Formula	Space group	Theory	Result
Sr3Ni4Si4	Immm, orthorhombic	r2SCAN	lightness in the CIE L*a*b* color space 78; CIELAB red-green coordinate a* 1; CIE 1976 b* coordinate 7; CIELAB chroma C* 7
MgPdAgGa	F-43m, cubic	r2SCAN	spectral reflectance R(λ) at 450 nm 36 %; spectral reflectance R(λ) at 550 nm 70 %; spectral reflectance R(λ) at 633 nm 91 %; spectral reflectance R(λ) at 650 nm 92 %